Formula & Space group & Theory & Result \\
\hline
RbMnF₅ & Immm, #71 & r²SCAN+U & ρ 3.66 g/cm^3; E_compound − E_competing phases 78 meV/atom \\
MnI₂·2H₂O & Pmm2, #25 & r²SCAN+rVV10 & ρ 3.81 g/cm^3; E_compound − E_competing phases 56 meV/atom; cohesive energy (E_coh) 3.31 eV/atom \\
Sr₂NiO₃Cl & P4/nmm, #129 & r²SCAN+U & heat of formation -2.34 eV/atom \\
Th₂Ru₃Os₂B₄ & Fmmm, #69 & r2SCAN & ρ 12.62 g/cm^3; E_compound − E_competing phases 31 meV/atom; cohesive energy (E_coh) 7.06 eV/atom; D(EF) 0.50 per eV per atom \\